DFT results

| crystal | space group | functional | result |
|---|---|---|---|
| BaPtZn4 | Pmma | r²SCAN | zz component of the Pt electric-field-gradient tensor in its principal axis system -15.2 ×10²¹ V/m²; platinum electric field gradient (EFG) asymmetry parameter 0.87 |
| CaTi2Ir2 | I4/mmm | r²SCAN | zz component of the Ir electric-field-gradient tensor in its principal axis system -31.9 ×10²¹ V/m²; iridium electric field gradient (EFG) asymmetry parameter 0.00; absolute value of the nuclear quadrupole coupling constant of iridium 629 MHz; highest nuclear quadrupole resonance frequency of iridium 314 MHz |
| PuNF | P4/nmm | r²SCAN | zz component of the N electric-field-gradient tensor in its principal axis system -0.051 ×10²¹ V/m²; nitrogen electric field gradient (EFG) asymmetry parameter 0.00; absolute value of the nuclear quadrupole coupling constant of nitrogen 0.025 MHz; highest nuclear quadrupole resonance frequency of nitrogen 0.019 MHz; zz component of the F electric-field-gradient tensor in its principal axis system 2.15 ×10²¹ V/m²; fluorine electric field gradient (EFG) asymmetry parameter 0.00 |
| TmIr3B2 | P6/mmm | r²SCAN | zz component of the Ir electric-field-gradient tensor in its principal axis system 17.2 ×10²¹ V/m²; iridium electric field gradient (EFG) asymmetry parameter 0.51; absolute value of the nuclear quadrupole coupling constant of iridium 340 MHz; highest nuclear quadrupole resonance frequency of iridium 177 MHz; zz component of the B electric-field-gradient tensor in its principal axis system -0.34 ×10²¹ V/m² |
| Ca4Pd2PtAg | R-3m | r²SCAN | zz component of the Pt electric-field-gradient tensor in its principal axis system 1.46 ×10²¹ V/m²; platinum electric field gradient (EFG) asymmetry parameter 0.00 |
| Pr3Pt3Sb4 | I-43d | r²SCAN | zz component of the Pt electric-field-gradient tensor in its principal axis system 0.53 ×10²¹ V/m²; platinum electric field gradient (EFG) asymmetry parameter 0.00 |
| Na2Hg(CO3)2 | R-3 | r²SCAN | zz component of the Hg electric-field-gradient tensor in its principal axis system -7.11 ×10²¹ V/m²; mercury electric field gradient (EFG) asymmetry parameter 0.00 |
| CaYRh | I4mm | r2SCAN+rVV10 | zz component of the Y electric-field-gradient tensor in its principal axis system 0.73 ×10²¹ V/m²; yttrium electric field gradient (EFG) asymmetry parameter 0.00 |
| NiPt2B | Pnma | r²SCAN | zz component of the Ni electric-field-gradient tensor in its principal axis system 1.52 ×10²¹ V/m²; nickel electric field gradient (EFG) asymmetry parameter 0.18; absolute value of the nuclear quadrupole coupling constant of nickel 5.94 MHz; highest nuclear quadrupole resonance frequency of nickel 2.98 MHz; zz component of the Pt electric-field-gradient tensor in its principal axis system -8.04 ×10²¹ V/m²; platinum electric field gradient (EFG) asymmetry parameter 0.62 |
| Ba4IrAg | C2/c | r²SCAN | zz component of the Ir electric-field-gradient tensor in its principal axis system -20.6 ×10²¹ V/m²; iridium electric field gradient (EFG) asymmetry parameter 0.69; absolute value of the nuclear quadrupole coupling constant of iridium 407 MHz; highest nuclear quadrupole resonance frequency of iridium 219 MHz |
| BaRhIr2Ga4 | R-3m | r²SCAN | zz component of the Ir electric-field-gradient tensor in its principal axis system -0.36 ×10²¹ V/m²; iridium electric field gradient (EFG) asymmetry parameter 0.00; absolute value of the nuclear quadrupole coupling constant of iridium 7.07 MHz; highest nuclear quadrupole resonance frequency of iridium 3.53 MHz |
| CaRhIrGa2 | P4/nmm | r²SCAN | zz component of the Ir electric-field-gradient tensor in its principal axis system -4.86 ×10²¹ V/m²; iridium electric field gradient (EFG) asymmetry parameter 0.00; absolute value of the nuclear quadrupole coupling constant of iridium 95.9 MHz; highest nuclear quadrupole resonance frequency of iridium 47.9 MHz |